Calculated properties

* amorphous InGaZnO4 of low density (5.24 g/cm³), O atom (bonded to 3 In and 1 Zn; 3.16 Å from the defect) at an O vacancy holding two H (charge 0; as two H on metals; the missing O was bonded to 1 In, 1 Ga and 1 Zn; nearest metals Ga at 1.7 Å, Zn at 1.8 Å, In at 2.7 Å, Zn at 2.8 Å and In at 3.5 Å): LAK on r2SCAN geometries (remark: such values missed their lab check; a learned potential made the glass) ¹⁷O QCC (C_Q) 3.05 MHz
* amorphous Ga-Zn-O with Ga:Zn = 5:1, O atom (bonded to 3 Ga at 1.80 to 2.09 Å), defect-free, quenched sample 2: HSE06 on r2SCAN geometries (remark: such values missed their lab check; a learned potential made the glass) ¹⁷O QCC (C_Q) 6.23 MHz
* amorphous In-Ga-Zn oxide (In:Ga:Zn = 2:1:1), O atom (bonded to 1 In and 2 Ga at 1.89 to 2.09 Å), defect-free, quenched sample 3: r²SCAN (remark: such values missed their lab check; a learned potential made the glass) ¹⁷O QCC (C_Q) 4.30 MHz, quadrupolar asymmetry parameter ηQ 0.53
* amorphous In-Zn-O with In:Zn = 1:1, O atom (bonded to 2 In and 2 Zn at 1.91 to 2.28 Å), defect-free, quenched sample 2: r²SCAN (remark: such values missed their lab check; a learned potential made the glass) ¹⁷O QCC (C_Q) -2.57 MHz, quadrupolar asymmetry parameter ηQ 0.87